CH3O adsorbed on Ru(10-15) precovered with 0.6 cymene per nm², 1.69 nm² cell, cymene: p-cymene | rev-vdW-DF2 (remark: the search may have missed a lower arrangement of the layer) | minimum adsorbate–surface O–Ru distance: 2.09 Å | C–H bond distance in the adsorbate: 1.10 Å | C–O bond distance in the adsorbate: 1.43 Å